Simulation summary

rhombohedral KBe2BO3Br2 in R32 by SevenNet-l3i5 (machine-learned potential) => V/N 18.4 Å^3/atom